Calculations on O on As's site in Ga4AsP3 [P-43m] with hybrid DFT (HSE06) (remark: further charges may be stable) yield a (+/-) CTL above the VBM of 1.38 eV and a (+/-) CTL below the CBM of 0.56 eV.